First-principles data

formula	symmetry	system	method	remark	result	measured
MoWNbSe6	Cm, #8	ultrathin sheet, 1-layer slab	OFR2	-	work function 5.32 eV	-
Zr5Sc4	I4/mmm, #139	(110) face, 6.7 Å slab	PBEsol	-	work function 3.41 eV	-
MoMg3O6	R3, #146	point defect Sb_Mg (site 1 of 3), 1/21 substitution	DD-r²SCANH	-	calculated gap between filled and empty levels 2.694 eV; net spin moment of the cell 3 μB; largest spin moment on one atom 0.573 μB	-
TaRu3Ge2	-	(101) film, about 11 Å thick (on the ordered crystal's own axes), with Pd for the outermost Ru	r2SCAN	-	work function 4.76 eV	-
NiPd3	-	(0001) surface slab, approximately 9 Å thick	PBEsol	-	net magnetic moment 0.45 μB per atom	-
Bi2GaZr6	P-62m, #189	-	PBEsol	-	volume 22.1 Å³ per atom	-
chalcopyrite GaCuS2	-	point defect Na_Ga, 1/8 substitution	HSE06	-	calculated widest gap near the Fermi level 2.041 eV; calculated gap between filled and empty levels 0.000 eV; net spin moment of the cell 0.000 μB; largest spin moment on one atom 0.002 μB	undoped GaCuS2 (I-42d): band gap 2.4 eV
BiMnCuSe3	P21/m, #11	(010) face, 5.9 Å slab	HISS	not the ground state	ionization potential 5.09 eV	-